DFT results

| formula | space group | case | method | electronic density of states near the Fermi level (within about 0.2 eV) [states/eV per atom] |
|---|---|---|---|---|
| ReSnS<sub>4</sub> | Pmma, #51 | free-standing 2D crystal, 1 layer | LDA | 0.410 |